{"compound": "Pb2OClF(111) on a Si(110) substrate, lattice match 2", "method": "r2SCAN+rVV10 with HSE06 band edges", "valence band lineup (Pb2OClF measured from Si) [eV]": -1.99, "conduction band lineup (Pb2OClF measured from Si) [eV]": 0.231}
{"compound": "RuAl2(111)/cubic La2O3(110) stack", "method": "r2SCAN+rVV10", "work of separation [J m-2]": 1.85, "smallest cross-interface atomic separation [Å]": 1.78, "interfacial dipole energy [eV]": 3.06}
{"compound": "I41/amd Sn(101) on Imma MgB7(011)", "method": "r2SCAN+rVV10", "smallest cross-interface atomic separation [Å]": 2.38, "interfacial dipole energy [eV]": -1.09}
{"compound": "HfSe3(10-1)/InF3(10-14) stack", "method": "r2SCAN+rVV10", "work of separation [J m-2]": 0.810, "smallest cross-interface atomic separation [Å]": 2.07, "interfacial dipole energy [eV]": -0.487}